Computed values

Within r²SCAN+rVV10 on rescaled rev-vdW-DF2 geometries, the In_Ni defect 1.4 Å beneath the Al-terminated (100) surface of NiAl (In does not stay on-site when relaxed) (remark: the same calculation in rev-vdW-DF2 missed its lab check on pure metals; metastable, as the impurity lies over 1 eV lower away from the site) is found to have a segregation energy relative to the equivalent site 4.3 Å below the surface (negative if this site is favored) of -0.72 eV.
Within rev-vdW-DF2, one magnesium atom incorporated on the scandium sublattice in the outermost plane of the scandium-terminated (010) face of ScSi (in the c < a < b setting) (remark: this method missed its lab check on pure metals; reference state: run without spin, though it may be magnetic) is found to have a segregation energy relative to the equivalent site 4.8 Å below the surface (negative if this site is favored) of -0.56 eV.
Within r2SCAN, Ca on Ti's site at the top of the slip by 1/3[-12-10] on (10-10) in Ti (space group P63/mmc) (remark: not checked against measurements; this method probably overstates the magnetism) is found to have a segregation energy at the site closest to the fault plane (negative = bound) of -0.460 eV.
Fe on Os's site at the I2 stacking fault on (0001) in Os (space group P63/mmc) was studied in r2SCAN (remark: not checked against measurements), where its segregation energy at the site closest to the fault plane (negative = bound) equals -0.235 eV.
Substitutional Pt on the Nb site at the maximum of the generalized stacking fault energy (GSFE) curve for 1/2[1-11] slip on the (110) plane in Nb (space group Im-3m, #229) was studied in RPBE on r²SCAN geometries (remark: not checked against measurements), where its segregation energy at the site closest to the fault plane (negative = bound) equals 0.242 eV and its ΔE_seg (most favorable site near the fault, negative = segregation favored) equals 0.048 eV.
a single Pd_Si defect in the first atomic layer of Co/Si-terminated CoSi(100) was studied in BEEF-vdW on rescaled rev-vdW-DF2 geometries (remark: the same calculation in rev-vdW-DF2 missed its lab check on pure metals), where its segregation energy relative to the equivalent site 4.4 Å below the surface (negative if this site is favored) equals -0.91 eV.
Pt-site As at the (111) ISF in Pt (space group Fm-3m, #225) was studied in r2SCAN (remark: not checked against measurements; a lower structure may be missing), where its segregation energy at the site closest to the fault plane (negative = bound) equals -0.177 eV.